First-principles data

HSE12 run on HfTiAu₂ (No. 99), (001)-plane biaxial strain: -1.5% finished: electronic density of states near the Fermi level (within about 0.2 eV) = 0.344 states/eV per atom, avg. Fermi velocity v_F = 6.337 10⁵ m/s, ΔE vs. the undeformed cell = 5.614 meV/atom, mean in-plane stress (negative in compression) = -3.331 GPa
mBJ run on KCaSb (No. 129) finished: calculated band gap E_g = 2.22 eV